DFT results

## gaseous CH3CCC(CH3)O, 10 Pa in 100 Pa N2
unimolecular rate theory on r2SCAN-D4//PBE0-D3(BJ) results
remark: the same calculation in ωB97M-V missed its lab check on main-group rates; faster routes may be missing
log10 of the upper limit to the total single-step unimolecular decomposition rate in s⁻¹ at 100 °C: -24.0
log10 of the upper limit to the total single-step unimolecular decomposition rate in s⁻¹ at 200 °C: -15.0
log10 of the upper limit to the total single-step unimolecular decomposition rate in s⁻¹ at 300 °C: -9.1
log10 of the upper limit to the total single-step unimolecular decomposition rate in s⁻¹ at 400 °C: -5.0
T(k_tot,upper = 0.01 s⁻¹) for one-step unimolecular decomposition: 500 °C

## perovskite SrTiO3 with 1 La for Sr and 1 Al for Ti in 4 formula units, lowest arrangement found, (110) film at -2% biaxial strain, space group Pm, pseudocubic axes a ≤ b, single domain at 0 K and fixed strain
r2SCAN+rVV10 with PBEsol's Born charges and ε∞ results
remark: this method missed its lab check; for one orientation of the dopants; the cell is polar, so this may be a frozen ferroelectric's response; its symmetry isn't settled; omits the quantum motion that keeps real SrTiO3 non-polar
relative permittivity normal to the film between −1 and +1 MV/cm: 67.5
field-induced polarization perpendicular to the film at 1 MV/cm, for the stiffer field polarity: 5.84 μC/cm2
stored energy density at an out-of-plane field of 1 MV/cm in the stiffer direction: 2.84 J/cm³

## CuAu-I ordered InGaAs2 in P-4m2, No. 115, Si_Ga, In and Ga in alternate (001) planes (the real alloy is mostly random), charge +1, atom: In with 4 As at 2.62 to 2.66 Å, 4.2 Å from the defect
HSE06 ΔSCF on r2SCAN geometries results
remark: such values missed their lab check, which had only other elements; one k-point can split like atoms by about 0.3 eV
change in indium 3d binding energy from its perfect-crystal value: 0.26 eV

## surface reaction N2H4(ads) → NH2NH(ads) + H(ads) on Cp-covered Mo(110) (2.3 Cp nm⁻²), simulation cell of 1.75 nm² in the surface plane
RPBE//rev-vdW-DF2 results
remark: the barrier may be too high, as the path starts above the reactants' lowest state; any barrier to entering the layer is left out
apparent activation energy relative to the gas-phase reactant: 0.58 eV

## RuO(chd) adsorbed on Ru(10-15), chd: 1,3-cyclohexadiene
RPBE//rev-vdW-DF2 results
remark: the same calculation in rev-vdW-DF2 missed its lab check
E_f (vs. Ru(s), CH4(g), H2O(g), H2(g)): 6.25 eV

## amorphous In-Ga oxide (In:Ga = 3:1), O atom (bonded to 4 In; 3.37 Å from the defect) at interstitial H (charge -1; as a hydroxyl; nearest metals Ga at 2.5 Å, Ga at 2.5 Å, In at 2.5 Å, In at 2.6 Å and In at 2.7 Å)
HSE06 on r2SCAN geometries results
remark: such values missed their lab check; a learned potential made the glass; metals trap two of the electrons, and in HSE06 such forms are almost never as stable as charge +1
¹⁷O NMR quadrupolar coupling parameter C_Q: -1.74 MHz

## gas-phase reaction [Zn(OH)2]2 → 2 Zn(OH)2
a collision-limit estimate on CCSD(T)//PBE0-D3(BJ) results
remark: not checked against measurements
upper-bound log10 k(p→∞) at 200 °C, with k in s⁻¹: -0.5
upper-bound log10 k(p→∞) at 300 °C, with k in s⁻¹: 2.7
upper-bound log10 k(p→∞) at 400 °C, with k in s⁻¹: 5.0

## isolated Al adatom at an Si-alloyed A-type step edge on Al(111) (Si in alternate edge sites)
transition-state theory on PBEsol with r2SCAN+rVV10's prefactor results
remark: the same calculation in r2SCAN+rVV10 missed its lab check on barriers; the adatom is metastable, as it's lower once it enters or rearranges the surface; the added element's arrangement is assumed
k_hop,down per path (T = 25 °C): 7.1e+06 s⁻¹
k_hop,down per path (T = 100 °C): 1.2e+08 s⁻¹
k_hop,down per path (T = 250 °C): 2.8e+09 s⁻¹
k_hop,down per path (T = 400 °C): 1.6e+10 s⁻¹

## gas-phase DI channel e⁻ + PF2Br → 2e⁻ + PF2⁺ + Br
B2GP-PLYP-D3(BJ)//ωB97X-D3(BJ) results
remark: not checked against measurements
thermodynamic threshold (T = 0 K): 11.76 eV

## Si27C18O45H54 model of organosilicate glass (SiCOH) with a methyl-to-silicon ratio of 2:3, reaction Si-CH3 + HCl → Si-Cl + CH4 of one molecule with one Si-CH3 bond, one representative site, d(Si–C) = 1.84 Å, attacked Si bound to 3 O + 1 C, leaving C to 3 H + 1 Si, ∠Si–C–X = 111°, 111°, 111°
r2SCAN on r2SCAN+rVV10 geometries results
remark: barely checked against measurements; the glass is a bond-switching model; probably about 0.2 eV too low, to judge by coupled cluster on molecules
energy of the activated complex relative to the free gas and the bare glass: 1.92 eV
reaction barrier measured from the molecule's most stable state beside the bond: 1.94 eV

## Hf in P63/mmc, No. 194, I2-type BSF on (0001), normal strain of −3% across the plane (negative = compressive), σ⊥ held at the resulting value and its work included
r2SCAN meta-GGA results
remark: rough
dilatation normal to the fault plane: 0.10 Å

## bare Cu(111), surface Cu atom (bonded to 9 Cu, and to Si of the adsorbate; level with the adsorbate-free surface's top heavy atom; Cu-Cu 2.50 to 2.59 Å, Cu-adsorbate Si 2.76 Å) beside reacted SiH3Cl (split into ClH2Si (on Cu) and H (on Cu)), coverage 1.14 per nm²
r2SCAN on r2SCAN+rVV10 geometries results
remark: other products may be lower
initial-state Bader charge of Cu (no core hole): 0.08 e
QTAIM charge of Cu in the presence of the core hole, including the hole's charge: 0.58 e